Computed values

HISS+SOC run on SnAuNiSb (11-20) (P3m1), 10.3 Å slab (remark: doubtful: it includes the strain energy of another functional's geometry) finished: surface energy = 0.9 J/m2
PET-OMat-S (machine-learned potential) run on AuAg4 (I4/mmm), (110) surface, 8.1 Å film finished: surface energy = 0.8 J/m2
HSE06 run on V2Al3 (P4132), (001) surface, 10.0 Å film (remark: doubtful: it includes the strain energy of another functional's geometry) finished: surface energy = 1.8 J/m2
PET-MAD-S 1.6 (machine-learned potential) run on Mo10Ta (1 1 0) (C2/m), 12.4 Å slab finished: surface energy = 3.2 J/m2